α-cristobalite SiO2(101) slab bearing 4.9 single silanols (≡Si-OH) per square nanometer of surface, band of the Si-O stretch of O bonded to Hf and Si (mixed with the Hf-O stretch of O bonded to Hf and Si; one mode per cell) at the reacting site after the step O-Hf(C5H5)(NMe2)2* → O-HfH(C5H5)(NMe2)* + MeN=CH2 (earlier: HfCp(NMe2)3 binds at O-H and loses NMe2 as HNMe2), 1.6 nm² cell / r2SCAN+rVV10 (remark: such values missed their lab check in r2SCAN+rVV10; the product may have lower forms) / harmonic wavenumber: 1050 cm-1 / harmonic wavenumber with D in place of H: 1046 cm-1
amorphous InGaZnO4 with 6.9 OH per nm², band of the symmetric C-H stretch of CH3 bonded to C (3 modes per cell) at the reacting site before the step O-H* + O-SiH2(NHtBu)* → (O)2SiH2* + tBuNH2 (earlier: SiH2(NHtBu)2 binds at O-H and loses NHtBu as tBuNH2), 1.2 nm² cell / DFT-PBEsol (remark: such values missed their lab check in r2SCAN+rVV10; one small patch, and a learned potential made the glass) / harmonic wavenumber (intensity-weighted mean): 2933 cm-1
alpha-gallium nitride, pair made of silicon substituting for gallium and a missing gallium atom (Si_Ga–v_Ga), charge 0, C1 symmetry, local vibrational mode: the 7th highest of 7, in a phonon gap / DFT (r2SCAN) (remark: its lab check passed, but had no case like this; the ground state's spin is unsure) / harmonic wavenumber: 407 cm-1 / harmonic wavenumber (³⁰Si in place of ²⁸Si at the defect's Si): 402 cm-1
Co(0001) (clean), band of the symmetric Co-Cl stretch of Cl bonded to three Co (mixed with the motion of the slab's own bonds; one mode per cell) at the reacting site after the step HfCl4 → HfCl3* + Cl*, 0.8 nm² cell / r2SCAN+rVV10 (remark: such values missed their lab check in r2SCAN+rVV10; the product may have lower forms) / harmonic wavenumber: 311 cm-1
Al(111) (clean), band of the Mo-F stretch of F bonded to Al and Mo (mixed with the Al-F stretch of F bonded to Al and Mo; the highest in wavenumber of 3 such; one mode per cell) at the reacting site after the step MoF6 → MoF5* + F*, 1.1 nm² cell / DFT-PBEsol (remark: such values missed their lab check in r2SCAN+rVV10; the product may have lower forms) / harmonic wavenumber: 378 cm-1
Ir(111) (clean), gain peak (mostly the antisymmetric C-H stretch of CH3 bonded to Pt) in the infrared difference spectrum (after less before, reacting groups only, field normal to the surface, 20 cm-1 line width) of the step Pt(MeCp)Me3 → C9H15Pt* + H* (Pt(MeCp)Me3 dissociates at a C-H bond of the ring's methyl), 1.0 nm² cell / r2SCAN+rVV10 (remark: such values missed their lab check in r2SCAN+rVV10; the product may have lower forms) / harmonic wavenumber: 3131 cm-1
cubic Y2O3 (space group Ia-3), interstitial H next to interstitial H, charge 0, C1 symmetry, local vibrational mode: the 6th highest of 6, a bend or wag of H across its bond to O / DFT (r2SCAN) (remark: the structure may be metastable in r2SCAN) / harmonic wavenumber: 772 cm-1 / harmonic wavenumber (¹⁸O in place of ¹⁶O at an O 0.98 Å from the defect's H): 771 cm-1
β-Si3N4(0001) with NH2 and NH coverages of 6.0 and 6.0 nm⁻², band of the rock of CH2 bonded to C and N (mixed with the rock of CH3 bonded to C; one mode per cell) at the reacting site after the step N-H* + Hf(NEtMe)4 → N-Hf(NEtMe)3* + HNEtMe, 1.5 nm² cell / r2SCAN+rVV10 (remark: such values missed their lab check in r2SCAN+rVV10; the product may have lower forms) / harmonic wavenumber: 803 cm-1 / harmonic wavenumber with D in place of H: 589 cm-1
mixed adlayer of H2S, SH and H on sphalerite-structure ZnS(110), formed by adsorbing one molecule per top-layer Zn and dissociating a third of the molecules, band of the wag of SH2 bonded to Zn (mixed with the rock of SH2 bonded to Zn; the higher in wavenumber of 2 such; one mode per cell) at the reacting site after the step S-H* + SiMe3(NMe2) → S-SiMe3* + HNMe2, 1.2 nm² cell / r2SCAN+rVV10 (remark: the product may have lower forms) / harmonic wavenumber: 724 cm-1 / harmonic wavenumber with D in place of H: 519 cm-1
4H-SiC(0001), with one H on each top Si atom, band of the antisymmetric C-H stretch of CH3 bonded to N (the highest in wavenumber of 3 such; 3 modes per cell) at the reacting site after the step Si-H* + Hf(NMe2)4 → Si-Hf(NMe2)3* + HNMe2, 1.0 nm² cell / r2SCAN+rVV10 (remark: the product may have lower forms) / harmonic wavenumber (intensity-weighted mean): 3112 cm-1 / anharmonic wavenumber (Morse estimate): 2983 cm-1 / harmonic wavenumber with D in place of H: 2300 cm-1
α-germanium, pair made of a substitutional carbon impurity and fluorine at an interstitial site (C_Ge–F_i), at the measured lattice, charge -1, C2v symmetry, local vibrational mode: the 3rd highest of 3 / hybrid DFT (HSE06) (remark: the cell may be too small) / harmonic wavenumber (64-site cell, one k-point): 493 cm-1
zinc-blende InP (space group F-43m), N on P's site next to interstitial H, charge 0, C3v symmetry, local vibrational mode: the highest of 4, mainly a stretch of N-H / DFT (r2SCAN) / harmonic wavenumber: 3053 cm-1 / harmonic wavenumber (64-site cell, one k-point): 3052 cm-1 / harmonic wavenumber (D in place of the defect's H): 2230 cm-1 / harmonic wavenumber (¹⁵N in place of ¹⁴N at the defect's N): 3046 cm-1